Computed values

DFT-PBEsol run on BiNb6Sb [#200], -0.5% biaxial strain parallel to (001) finished: atomic volume = 18.1 Å3/atom
SevenNet-l3i5 (machine-learned potential) run on CdO2Zn [#156] finished: atomic volume = 14.7 Å3/atom